Calculated properties

[r²SCAN+rVV10 + transition-state theory with a kT/h prefactor] regular Si-Si bond near the SiO2/Si(001) interface (model 2), 1.9 Å into the Si from interface 1, total charge 0, reaction: Si-Si + HF → Si-F + H-Si (remark: one path at one site in one model; an end point may not be fully relaxed; not checked against measurements): base-10 logarithm of the reverse rate constant (s⁻¹) including zero-point energy at 125 °C = -15.8, base-10 logarithm of the reverse rate constant (s⁻¹) including zero-point energy at 400 °C = -3.8
[HSE06 + transition-state theory with a kT/h prefactor] O-vacancy defect near the HfO2(100) (orthorhombic)/SiO2 (amorphous) interface, 5.0 Å into the amorphous SiO2 from interface 1, total charge 0, reaction: Si-Si + H2O → Si-OH + H-Si (remark: one path at one site in one model; may include a change elsewhere in the stack; the products have a lower arrangement; not checked against measurements): base-10 logarithm of the reverse rate constant (s⁻¹) including zero-point energy at 125 °C = -17.6, base-10 logarithm of the reverse rate constant (s⁻¹) including zero-point energy at 400 °C = -4.9
[r²SCAN+rVV10 + transition-state theory with a kT/h prefactor] a Si dangling bond (backed by two O and one Si) near the interface of SiO2 on Si0.75Ge0.25(110) strained to Si, 1.4 Å into the amorphous SiO2 from interface 1, total charge 0, reaction: Si-F + H2O → Si-OH + HF (remark: one path at one site in one model; an end point may not be fully relaxed; more than one step, with one saddle converged; not checked against measurements): base-10 logarithm of the reverse rate constant (s⁻¹) including zero-point energy at 125 °C = 2.0, base-10 logarithm of the reverse rate constant (s⁻¹) including zero-point energy at 400 °C = 6.7
[HISS + transition-state theory with a kT/h prefactor] a Ge dangling bond (backed by two Si and one Ge) near the interface of SiO2 on relaxed Si0.25Ge0.75(001), 0.9 Å into the Si0.25Ge0.75 from interface 1, total charge 0, reaction: Ge-H → H in one of that atom's back bonds (remark: one path at one site in one model; the products have a lower arrangement; the same calculation in HSE06 missed its lab check): base-10 logarithm of the reverse rate constant (s⁻¹) including zero-point energy at 125 °C = 9.8, base-10 logarithm of the reverse rate constant (s⁻¹) including zero-point energy at 400 °C = 11.3
[HSE06+D3(BJ) + transition-state theory with a kT/h prefactor] an O vacancy near the interface of amorphous SiO2 on monolayer MoS2, 4.5 Å into the amorphous SiO2 from interface 1, total charge 0, reaction: Si-Si + a free H atom → Si• + H-Si, or a bridge of H (remark: one path at one site in one model; may include a change elsewhere in the stack; not checked against measurements): base-10 logarithm of the reverse rate constant (s⁻¹) including zero-point energy at 125 °C = 5.5, base-10 logarithm of the reverse rate constant (s⁻¹) including zero-point energy at 400 °C = 8.7
[LC-ωPBE + transition-state theory with a kT/h prefactor] missing O atom near the SiO2-on-4H-SiC interface on the polar faces (model 4), 5.1 Å into the amorphous SiO2 from interface 1, the Si face, (0001), of 4H-SiC against SiO2, total charge 0, reaction: Si-Si + a free H atom → Si• + H-Si, or a bridge of H (remark: one path at one site in one model; not checked against measurements): base-10 logarithm of the reverse rate constant (s⁻¹) including zero-point energy at 125 °C = -15.9, base-10 logarithm of the reverse rate constant (s⁻¹) including zero-point energy at 400 °C = -3.9
[RPBE + transition-state theory with a kT/h prefactor] Ge dangling bond back-bonded to three Ge atoms near the GeO2/Ge(001) interface, 0.9 Å into the Ge from interface 1, total charge 0, reaction: Ge-Cl + H2O → Ge-OH + HCl (remark: one path at one site in one model; the products have a lower arrangement; not checked against measurements): base-10 logarithm of the reverse rate constant (s⁻¹) including zero-point energy at 125 °C = 10.0, base-10 logarithm of the reverse rate constant (s⁻¹) including zero-point energy at 400 °C = 11.4